Simulation summary

Si2CGe in P3m1, neutral Si-on-Ge antisite (SiGe) (site 2 of 2), 32-atom cell by PBEsol => average DOS within approximately ±0.4 eV of the Fermi level 0.194 states/eV per atom
ordered Ge0.5Si2Sn0.5C2 in P3m1, neutral Si-site vacancy (VSi) (site 3 of 4), 30-atom cell by GFN1-xTB (tight binding) => average DOS within approximately ±0.4 eV of the Fermi level 0.261 states/eV per atom